compound; space group; lab value; functional; bulk modulus [GPa]
La8CuSi2; C2/m, No. 12; -; r2SCAN; 37
Y4Sb3Se; Cmmm, No. 65; -; r²SCAN+rVV10; 69
MgAg6Al5; Cmmm, No. 65; -; r2SCAN; 94
TaNb5Sn2; P-4m2, No. 115; -; r2SCAN; 175
Sr2Rh4SnGe3; P-4m2; -; r2SCAN; 113
ScMgCu2; Fm-3m, No. 225; -; r2SCAN; 88
Ca4Bi2O; P2_1/m, No. 11; -; r²SCAN+rVV10; 34
MnFeAl2; I4/mmm, No. 139; -; r2SCAN; 119
C16H15NO; P1; -; r²SCAN+rVV10; 11
Zr5TiZn6; Cmmm, No. 65; -; r2SCAN; 112
Y3Mg2Ru; Cmmm, No. 65; -; r2SCAN; 56
Ca2Pd4Sn3Ge; P-4m2; -; r2SCAN; 86
Gd3ONTe2; Pnma, No. 62; -; r2SCAN; 64
ScRh4Zn3; R-3m, No. 166; -; r2SCAN; 181
paraelectric hexagonal yttrium manganite; -; -; r²SCAN+U; 171
K3SiS3; C2/m, No. 12; -; r²SCAN+rVV10; 26
SrMnGe; P4/nmm, No. 129; -; r2SCAN; 47
Sr2MgZn3Ge4; P-4m2, No. 115; -; r2SCAN; 61
Sr2CuZn4Ge3; P-4m2, No. 115; -; r2SCAN; 67
CaYPd4; F-43m; -; r2SCAN; 118
lead zirconate; Imma, No. 74; PbZrO3 (orthorhombic (I), Pbam): bulk modulus 154 GPa (Birch-Murnaghan fit with K' fixed at 4, high-pressure X-ray diffraction); r2SCAN; 162
CaAu2In3; Pmc2_1, No. 26; -; r2SCAN; 68
Y3Ga4Si2; C2/m, No. 12; -; r2SCAN; 90
PtS2Cl2; C2/m, No. 12; -; r²SCAN+rVV10; 40